{"compound": "MnLi₂Cl₄", "space_group": "No. 121", "method": "MACE-MPA-0 (machine-learned potential)", "elastic stiffness coefficient c44 [GPa]": 9.60, "Hill-averaged Poisson ratio": 0.285, "polycrystalline longitudinal sound velocity [km s⁻¹]": 3.333, "transverse elastic wave velocity in the polycrystal [km s⁻¹]": 1.827, "Debye temperature from elastic constants [K]": 205.6}
{"compound": "AuTa", "space_group": "No. 123", "method": "PET-OMat-S (machine-learned potential)", "elastic stiffness coefficient c44 [GPa]": 119.7, "Hill-averaged Poisson ratio": 0.335, "polycrystalline longitudinal sound velocity [km s⁻¹]": 4.014, "transverse elastic wave velocity in the polycrystal [km s⁻¹]": 2.001, "Debye temperature from elastic constants [K]": 257.1}
{"compound": "PtW₈", "space_group": "No. 139", "method": "PET-MAD-S 1.6 (machine-learned potential)", "elastic stiffness coefficient c44 [GPa]": 131.0, "Hill-averaged Poisson ratio": 0.311, "polycrystalline longitudinal sound velocity [km s⁻¹]": 4.556, "transverse elastic wave velocity in the polycrystal [km s⁻¹]": 2.386, "Debye temperature from elastic constants [K]": 316.2}
{"compound": "Sn₈TlAlZn₆Ba₄", "space_group": "No. 121", "method": "PET-OMat-S (machine-learned potential)", "elastic stiffness coefficient c44 [GPa]": 26.64, "Hill-averaged Poisson ratio": 0.312, "polycrystalline longitudinal sound velocity [km s⁻¹]": 3.149, "transverse elastic wave velocity in the polycrystal [km s⁻¹]": 1.647, "Debye temperature from elastic constants [K]": 181.7}
{"compound": "Ag3Cd", "space_group": "Pm-3m", "method": "DFT-r2SCAN", "elastic stiffness coefficient c44 [GPa]": 43.75, "Hill-averaged Poisson ratio": 0.367, "polycrystalline longitudinal sound velocity [km s⁻¹]": 3.638, "transverse elastic wave velocity in the polycrystal [km s⁻¹]": 1.668, "Debye temperature from elastic constants [K]": 213.5}
{"compound": "Zr₂GeC MAX phase", "space_group": "No. 194", "method": "MACE-MPA-0 (machine-learned potential)", "elastic stiffness coefficient c44 [GPa]": 95.93, "Hill-averaged Poisson ratio": 0.263, "polycrystalline longitudinal sound velocity [km s⁻¹]": 6.293, "transverse elastic wave velocity in the polycrystal [km s⁻¹]": 3.568, "Debye temperature from elastic constants [K]": 464.1}
{"compound": "Pb₂CoMn₃V₂", "space_group": "No. 160", "method": "DFT-PBEsol", "elastic stiffness coefficient c44 [GPa]": 64.43, "Hill-averaged Poisson ratio": 0.347, "polycrystalline longitudinal sound velocity [km s⁻¹]": 5.052, "transverse elastic wave velocity in the polycrystal [km s⁻¹]": 2.444, "Debye temperature from elastic constants [K]": 342.6}
{"compound": "Al₆ScMg", "space_group": "No. 123", "method": "PET-OMat-S (machine-learned potential)", "elastic stiffness coefficient c44 [GPa]": 51.62, "Hill-averaged Poisson ratio": 0.284, "polycrystalline longitudinal sound velocity [km s⁻¹]": 7.217, "transverse elastic wave velocity in the polycrystal [km s⁻¹]": 3.967, "Debye temperature from elastic constants [K]": 507.0}
{"compound": "InSrB₂O₆", "space_group": "No. 148", "method": "MACE-MPA-0 (machine-learned potential)", "elastic stiffness coefficient c44 [GPa]": 27.29, "Hill-averaged Poisson ratio": 0.354, "polycrystalline longitudinal sound velocity [km s⁻¹]": 5.570, "transverse elastic wave velocity in the polycrystal [km s⁻¹]": 2.646, "Debye temperature from elastic constants [K]": 376.4}
{"compound": "Cs2ZnGeSe4", "space_group": "P4/nbm", "method": "SevenNet-0 (machine-learned potential)", "elastic stiffness coefficient c44 [GPa]": 4.39, "Hill-averaged Poisson ratio": 0.330, "polycrystalline longitudinal sound velocity [km s⁻¹]": 2.511, "transverse elastic wave velocity in the polycrystal [km s⁻¹]": 1.266, "Debye temperature from elastic constants [K]": 132.1}
{"compound": "Cu₂LiSc₂", "space_group": "No. 139", "method": "MACE-MPA-0 (machine-learned potential)", "elastic stiffness coefficient c44 [GPa]": 35.99, "Hill-averaged Poisson ratio": 0.265, "polycrystalline longitudinal sound velocity [km s⁻¹]": 4.784, "transverse elastic wave velocity in the polycrystal [km s⁻¹]": 2.706, "Debye temperature from elastic constants [K]": 343.4}
{"compound": "CoFe₉Mn₂", "space_group": "No. 187", "method": "MEAM (force field)", "elastic stiffness coefficient c44 [GPa]": 39.38, "Hill-averaged Poisson ratio": 0.375, "polycrystalline longitudinal sound velocity [km s⁻¹]": 5.449, "transverse elastic wave velocity in the polycrystal [km s⁻¹]": 2.435, "Debye temperature from elastic constants [K]": 359.3}